Relaxed structures from a DFT study of these cases:
- the reaction Hf* + CF3COOH(g) → Hf(CF3COO)* + H* (on O) at a top Hf atom (originally bonded to 5 O) on bare amorphous HfO2
- a top Hf atom (originally bonded to 5 O) carrying 1 CF3COO (the surface has 1 H on its O atoms) on bare amorphous HfO2

They can include metastable forms and reference structures, such as a clean host or a free molecule. Learned potentials proposed many of the starting structures, and made any amorphous part.

A slab (C2F3H7Hf28O61), relaxed in r2SCAN+rVV10 with the first 49 atoms held:
101
Lattice="11.0452 0 0 -0.3012 10.8186 0 0 0 30" pbc="T T F"
H 3.936 6.808 6
O 4.147 7.473 6.655
H 0.503 1.544 7.021
H 2.618 3.776 7.005
O 1.034 0.885 7.479
O 1.971 3.436 7.627
H 6.892 8.544 7.691
O 1.544 9.102 7.87
O 9.528 8.735 8.066
Hf 3.057 7.979 8.209
H 4.377 10.627 8.22
O 2.018 6.307 8.3
O 4.565 9.685 8.312
O 6.901 8.257 8.61
Hf -0.088 9.996 8.559
O 10.165 4.413 8.75
Hf 2.333 1.742 8.914
O 4.261 1.958 8.916
Hf 1.026 4.792 8.981
H 6.879 6.044 8.958
O 9.872 0.572 9.287
O 6.962 5.309 9.578
O 7.571 2.533 9.751
Hf 8.725 8.243 9.782
O 1.72 0.124 9.932
Hf 5.617 9.168 10.042
O 1.548 3.061 10.13
Hf 8.717 4.309 10.109
O 3.958 7.954 10.117
Hf 5.618 2.347 10.356
O 9.403 6.454 10.389
O 10.53 9.066 10.431
O 5.564 0.263 10.567
Hf 8.797 1.012 10.78
O 7.66 9.826 10.836
O 0.983 5.385 10.872
O 5.046 4.194 10.951
O 6.887 7.56 10.973
O 9.74 2.813 11.216
Hf 6.206 5.764 11.69
O 1.466 8.172 11.661
Hf 0.733 10.249 11.7
Hf -0.152 6.857 11.828
Hf 0.517 3.438 11.92
O 7.726 4.499 11.956
O 4.279 2.079 12.061
O 6.846 1.814 12.203
Hf 3.387 7.977 12.179
O 5.192 9.052 12.168
O 9.963 0.198 12.285
O 4.172 6.135 12.343
O 1.009 1.505 12.386
O 10.31 5.056 12.617
O 2.8 10.198 12.558
Hf 5.152 0.3 12.653
Hf 3.989 3.95 12.738
O 9.433 8.105 12.811
Hf 7.389 8.71 12.758
O 2.019 4.158 13.159
O 6.832 6.858 13.417
Hf 7.452 3.134 13.631
O 6.674 10.454 13.575
O 5.734 4.398 13.66
O 0.462 9.913 13.741
Hf 10.766 1.061 14.034
O 0.446 6.86 13.963
O -0.059 3.148 14.206
O 2.967 8.105 14.195
O 8.77 1.685 14.389
O 3.767 2.852 14.526
O 4.437 0.171 14.553
Hf 10.304 5.166 14.61
O 8.335 4.726 14.695
Hf 10.214 8.546 14.782
Hf 2.259 10.099 14.762
O 7.988 8.721 14.884
Hf 1.913 3.343 15.029
O 1.56 1.246 15.126
O 6.279 2.378 15.158
Hf 7.426 6.59 15.311
Hf 7.689 10.792 15.251
O 3.346 5.169 15.426
Hf 2.05 6.825 15.429
O 9.711 10.472 15.441
O 9.468 6.802 15.653
O 5.453 7.765 15.683
Hf 5.05 4.095 15.773
O 0.875 5.011 15.848
O 1.019 8.571 15.895
Hf 5.043 1.079 16.247
O 6.346 5.411 16.44
O 6.699 0.128 16.707
C 4.801 7.662 16.736
O 3.137 10.52 16.707
O 3.562 7.49 16.881
O 4.502 2.759 17.134
H 2.652 10.317 17.511
F 6.929 7.833 17.805
C 5.591 7.795 18.065
F 5.274 8.932 18.69
F 5.362 6.786 18.895
